Q: What does DFT-r2SCAN give for C on Si's site next to Ge on Si's site in 4H-SiC (space group P63mc) (4H polytype, charge 0, Cs symmetry, local vibrational mode: the 3rd highest of 4, in a phonon gap)?
A: The share of the mode's kinetic energy (on a C 1.68 Å from the defect's C, the higher in share of 2 such) is 0.34, the share of the mode's kinetic energy (on a C 1.69 Å from the defect's C) is 0.23, the share of the mode's kinetic energy (on the defect's C) is 0.13, the share of the mode's kinetic energy (on a C 1.68 Å from the defect's C, the lower in share of 2 such) is 0.02 and the share of the mode's kinetic energy (on a C 1.66 Å from the defect's C) is 0.02.

Task: estimate the DFT-r2SCAN result for Ge on Si's site next to interstitial C in diamond cubic Si (space group Fd-3m) (charge +1, Cs symmetry, local vibrational mode: the 2nd highest of 2).
Answer: share of the mode's kinetic energy (on the defect's C) 0.79, share of the mode's kinetic energy (on a Si 1.84 Å from the defect's C) 0.09, share of the mode's kinetic energy (on a Si 1.77 Å from the defect's C) 0.07, share of the mode's kinetic energy (on a Si 1.85 Å from the defect's C) 0.06 and angle of the motion from a ⟨111⟩ direction (for the defect's C) 6 degrees